DFT results

Formula, Space group, Method, net magnetic moment μ [Bohr magnetons per atom]
tetragonal Li2TiBO5, "P4/nmm, No. 129", DFT-r2SCAN, 0.11
trigonal BaNi2TeO6, "P-31m, No. 162", r2SCAN+U, 0.00
orthorhombic KBaCo2O6, "Pmc21, No. 26", DFT-r2SCAN, 0.00
monoclinic NH4FeCl3, "Cm, No. 8", r2SCAN+rVV10, 0.44
Sr2MnTcO6, I4/m, r2SCAN+U, 0.21
CsLaTa2O7, P4/mmm, DFT-HSE06, 0.00
orthorhombic CsYSn2S6, "Cmcm, No. 63", DFT-PBE, 0.00
Ni4Al4GeSi, P3m1, DFT-r2SCAN, 0.00